Computed values

Task: estimate the Boltzmann equation in PET-MAD, on a structure that the potential relaxed and DFT didn't result for BaZnI4 in I4_1/a (temperature: 300).
Answer: share of the lattice thermal conductivity that is tunnelling between modes at 300 K by the Boltzmann equation in a learned potential 22 %, share of the heat-carrying phonons' scattering that is by four-phonon collisions at 300 K by the Boltzmann equation in a learned potential 15 % and free path beyond which half of the heat is carried at 300 K by the Boltzmann equation in a learned potential 8.2 nm

Task: estimate the DFT (r2SCAN) result for NaMn2SbS in P4mm.
Answer: energy of formation -0.73 eV per atom